Computed values

formula  space group  theory  remark  energy relative to the composition-weighted average of RuSi and RuZr in their Pm-3m forms [meV atom⁻¹]
Ru₃Zr₂Si  P-3m1, no. 164  HSE06  doubtful: it includes the strain energy of another functional's geometry  -53.60
Ru₃ZrSi₂  P-3m1, no. 164  MS2  doubtful: it includes the strain energy of another functional's geometry  -46.43